ωB97M-V//r²SCAN+rVV10 run on HNMe2 adsorbed on GaN(10-10), with one F on each top Ga and one H on each top N, coverage 1.01 per nm², intact (remark: not checked against measurements) finished: E_slab+ads − E_slab − E_ads,free = -0.88 eV
r²SCAN+rVV10 run on Ge₄Se₃S [P1̄], silver interstitial (Agᵢ), atomically ordered alloy finished: minimum Ag–Ge interatomic distance in charge state +1 = 2.44 Å, minimum Ag–S interatomic distance in charge state -1 = 2.47 Å
r²SCAN + dilute-defect thermodynamics run on intermetallic Al₂La [Fd3̄m], added La atom, in an Al site, the original Al pushed off it (remark: not checked against measurements) finished: low-temperature effective formation energy at exact stoichiometry = 4.53 eV
r²SCAN with semicore states run on a-InGaZnO (In:Ga:Zn = 2:1:1), In atom (bonded to 5 O at 2.07 to 2.25 Å), melt-quench model no. 8, without defects (remark: such values missed their lab check, which had only other elements; a learned potential made the glass) finished: indium-115 quadrupolar coupling C_Q = 141 MHz
rev-vdW-DF2 run on CCN on Pt(111) finished: net charge of the adsorbed species by Bader analysis = -0.29 e, adsorbate-induced work function change, one adsorbate per 1.29 nm² = 0.53 eV, largest harmonic frequency of the adsorbed species = 2158 cm^-1
PBEsol ΔSCF on r²SCAN+rVV10 geometries run on hydroxylated bixbyite In₂O₃(111) substrate with 3.4 × 10¹⁴ bridging OH groups/cm², C atom (in C2H6InO; bonded to 3 H and In) of the adsorbed product of the step O-InMe2* + H2O2 → O-InMe(OMe)* + H2O (earlier: InMe3 binds at O-H and loses Me as CH4), surface coverage 0.56 nm⁻² (remark: not checked against measurements; the product may have lower forms) finished: shift in carbon 1s binding energy from that of carbon bonded to 3 H and In in trimethylindium vapour = -0.65 eV
LDA run on Sr₅Ti₄O₁₃:La,Sc (RP structure, 1 La_Sr and 1 Sc_Ti per 2 f.u.), lowest-energy ordering found, zero-stress cell, space group P1, in-plane axes of the ideal RP cell labeled a ≤ b, single domain at 0 K under fixed strain (remark: the same calculation in r2SCAN+rVV10 missed its lab check; the cell is polar, so this may be a frozen ferroelectric's response) finished: a-axis relative permittivity between −1 and +1 MV/cm = 124, dielectric polarisation induced along a by a 1 MV cm⁻¹ field in the lower-permittivity sense = 9.65 μC/cm2, energy storage density at 1 MV/cm along the a axis, in the stiffer sense = 4.22 J/cm³, induced dipole moment per unit volume along a at 1 MV/cm (softer bias polarity) = 12.15 μC/cm2, stored energy density at 1 MV/cm along a (softer field polarity) = 4.82 J/cm³
HSE06 run on CdI2-type HfS₂, gadolinium on the hafnium site (Gd_Hf), Δμ_i = 0 for all elements, relative to the elemental phases (remark: a hybrid suits this metal reservoir poorly; the guest's 4f shell is frozen; not checked against measurements) finished: E_form (E_F at midgap) = 0.28 eV, q minimizing the formation energy E_f(q) at E_F = E_g/2 above the VBM = -1 e, formation energy in the -1 charge state with the Fermi level at the valence band maximum = 1.22 eV
LC-ωPBE-D3(BJ)/SMD//B3LYP-D4 run on the aqueous oxidation of the Ge-Si bond of Ge(SiH3)2(OH)-SiH3 (a cluster model of SiGe) by ClO⁻, 3 further explicit waters, etchant at 1 mol/L, multistep oxidation (remark: this method missed its lab check) finished: Gibbs free energy of the reactant complex relative to the separated reactants at 25 °C = 22.2 kJ/mol, Gibbs energy of activation Δ‡G for TS1 measured from the isolated reactants (formation of the Si-O bond, 25 °C) = 44.1 kJ/mol, ΔG (separated reactants → intermediate, bond uncleaved, T = 25 °C) = 41.7 kJ/mol, Gibbs energy of the second transition state relative to the separated reactants (Ge-O forms, Ge-Si breaks and O-Cl breaks, 25 °C) = 58.2 kJ/mol, ΔG of the product complex vs. separated reactants (25 °C) = -394.7 kJ/mol
HSE06 run on beta-Ga₂O₃, beryllium–indium defect pair (Be_Ga–In_Ga), charge +1, spin 1, on the Ga site with 4 O at a mean 1.84 Å and the Ga site with 6 O at a mean 2.00 Å, about C1 symmetry, nucleus: Ga with 6 O at 1.91 to 2.16 Å, 2.16 Å from the atom with the most spin finished: ⁶⁹Ga quadrupolar coupling constant C_Q = 21.9 MHz, nuclear quadrupole coupling asymmetry η = 0.17, Voronoi spin population of the atom = -0.007 electrons, s-orbital spin population in the atom's PAW sphere = -0.002 electrons, atomic p spin population ρ_p (PAW sphere) = -0.005 electrons, d-orbital spin population in the atom's PAW sphere = -0.001 electrons
scalar-relativistic Hartree-Fock run on isolated neutral Os–Tl atom pair, energies in the center-of-mass system, collision at zero impact parameter, lowest state found (remark: not checked against measurements; lacks spin-orbit coupling, which matters here) finished: internuclear separation at closest approach for E = 1 eV = 2.320 Å, internuclear separation at closest approach for E = 3 eV = 2.148 Å, internuclear separation at closest approach for E = 10 eV = 1.883 Å, internuclear separation at closest approach for E = 30 eV = 1.611 Å, internuclear separation at closest approach for E = 100 eV = 1.301 Å
rev-vdW-DF2 run on (0001) face of beta-Si₃N₄ carrying 6.0 NH₂ sites and 6.0 NH sites per nm², band of the symmetric C-H stretch of CH2 bonded to two C (one mode per cell) at the reacting site after the step N-H* + Ru(EtCp)(dmpd) → N-Ru(EtCp)* + Hdmpd (dmpd = 2,4-dimethylpentadienyl), lateral cell size 1.5 nm² (remark: the product may have lower forms) finished: d_avg of the bonds involved in the stretching mode = 1.108 Å
HSE06-D3(BJ)//r²SCAN+rVV10 with a CCSD(T) cluster correction run on (100) silicon with a 2×1 dimer reconstruction and every dimer atom singly H-terminated, etch step (*Si)2(*SiH)SiH + HCl(g) → (*Si)2SiHCl + *SiH2 (HCl breaking the Si-Si dimer bond; biaxially strained by +2%), periodic slab with a lateral area of 1.23 nm² (remark: not checked against measurements) finished: initial-state adsorption energy E_ad (negative for binding) = -0.20 eV
rev-vdW-DF2 on r²SCAN+rVV10 geometries run on amorphous La₂Si₂O₇ network, one Kr atom, at one supercell's bottleneck, with a closest Kr–O contact of 2.78 Å and its centre 1.98 Å from the nearest atom of the empty host (remark: not checked against measurements; a learned potential made the glass; bonds of the glass change; the gas only turns or shifts at the saddle; a lower path may be missing; counted from a lower form of the glass) finished: percolation barrier for diffusion through the glass, measured from the deepest site = 2.87 eV
r2SCAN run on B-Ta₂O₅, cobalt on the tantalum site (Co_Ta) (remark: this charge state isn't settled) finished: minimum Co–O interatomic distance in charge state +3 = 1.76 Å, off-centre displacement of the Co atom at charge +3 = 0.56 Å, minimum Co–O interatomic distance in charge state -2 = 1.76 Å, off-centre displacement of the Co atom at charge -2 = 0.07 Å, minimum Co–O interatomic distance in charge state -4 = 1.97 Å, off-centre displacement of the Co atom at charge -4 = 0.15 Å
ωB97M-V/SMD//B3LYP-D4 run on aqueous-phase scission of the gallium–phosphorus bond in Ga(OH)₂(H₂O)-PH₂ (a molecular model for GaP) by H₃PO₄, extra explicit waters: 3, etchant: 1 M, path: new group binds to the metal first (remark: this method missed its lab check; includes the metal's uptake of water; the metal may hold too few waters) finished: TS2 free energy referenced to the free reactants (H-transfer step, T = 25 °C) = 29.9 kJ/mol